First-principles data

crystal	symmetry	case	theory	remark	result
OsSi	Pm-3m, no. 221	freestanding 1.91-nm-thick (100)-oriented thin film, 13 atomic layers, symmetric Si termination	r²SCAN	magnetic here, unlike the bulk, perhaps spuriously; functionals differ widely on its moments; another spin state competes	largest atomic moment, m_max 0.14 Bohr magnetons; minimum atomic magnetic moment m_min (negative when opposite to the largest moment) -0.14 Bohr magnetons; signed sum of atomic magnetic moments in the 13-atom cell 0.00 Bohr magnetons
Ag	Fm-3m, no. 225	freestanding 1.19-nm-thick (111)-oriented thin film, 5 atomic layers thick, top surface covered by an ordered nitrogen overlayer at 6.9 atoms nm⁻²	RPBE on rescaled r2SCAN geometries	functionals differ widely on its moments	largest atomic moment, m_max 0.11 Bohr magnetons; minimum atomic magnetic moment m_min (negative when opposite to the largest moment) 0.00 Bohr magnetons; signed sum of atomic magnetic moments in the 11-atom cell 0.15 Bohr magnetons
TiAl	P4/mmm, no. 123	free-standing [110] nanowire (d = 0.93 nm), 4-atom-cell indexing, 12-atom axial period of stoichiometry Al6Ti6	PBEsol on rescaled r2SCAN geometries	a lower magnetic state may have been missed	largest atomic moment, m_max 0.79 Bohr magnetons; minimum atomic magnetic moment m_min (negative when opposite to the largest moment) -0.79 Bohr magnetons; signed sum of atomic magnetic moments in the 12-atom cell 0.00 Bohr magnetons
Rh	Fm-3m	cleavage through a sheet of interstitial He in the (111) plane, 4.0 He per nm² or 1 per 4 primitive cells of the plane, neutral cell, cut between atomic planes 2.19 Å apart	r²SCAN	r2SCAN probably overstates the clean faces' magnetism	largest magnetic moment on any atom after rigid separation by 1.4 Å 0.47 Bohr magnetons; largest magnetic moment on any atom after rigid separation by 2.2 Å 0.55 Bohr magnetons; largest magnetic moment on any atom after complete rigid separation 0.56 Bohr magnetons
W2N	I41/amd	free-standing 0.55 nm diameter [110] nanowire, 12 atoms per repeat, as W8N4	r²SCAN	partly reconstructed from the ideal cut; magnetic here, unlike the bulk, perhaps spuriously; functionals differ widely on its moments; its moments gain little, and may vanish with more k-points	largest atomic moment, m_max 0.19 Bohr magnetons; minimum atomic magnetic moment m_min (negative when opposite to the largest moment) -0.15 Bohr magnetons; signed sum of atomic magnetic moments in the 12-atom cell 0.06 Bohr magnetons
Ti	P6_3/mmc, no. 194	free-standing [10-10] nanowire (d = 1.02 nm), 24 atoms/cell	r²SCAN	magnetic here, unlike the bulk, perhaps spuriously; a lower magnetic state may have been missed	largest atomic moment, m_max 1.26 Bohr magnetons; minimum atomic magnetic moment m_min (negative when opposite to the largest moment) -1.26 Bohr magnetons; signed sum of atomic magnetic moments in the 24-atom cell 0.01 Bohr magnetons